Computed values

crystal; case; theory; remark; result
monoclinic HfO2(-111) hydroxylated to 2.3 bridged and 2.3 terminal OH groups/nm²; C atom (bonded to 2 H, and to O and Hf of the surface) of intact adsorbed CH2, θ = 0.76 nm⁻²; r2SCAN+rVV10; "at best metastable, as a reacted form is lower; a bond of the surface opens"; "smallest bonded C–H distance 1.09 angstrom; largest bonded C–H distance 1.10 angstrom; C–O(surf) bond length 1.48 angstrom; C–Hf(surf) bond length 2.26 angstrom; z coordinate relative to the highest non-hydrogen atom of the slab without adsorbate 0.0 angstrom"
pristine (0001) facet of β-phase Si3N4; "C atom (in C6H18N3Si; bonded to 3 H and N; C-N 1.50 Å; one of 4 alike) of reacted SiH(NMe2)3 (split into C6H18N3Si (on N and Si) and H (on N)), θ = 0.67 nm⁻²"; r2SCAN+rVV10; "the surface is metastable, as it has a lower form; other products may be lower"; "smallest bonded C–H distance 1.08 angstrom; largest bonded C–H distance 1.09 angstrom; z coordinate relative to the highest non-hydrogen atom of the slab without adsorbate 1.7 angstrom"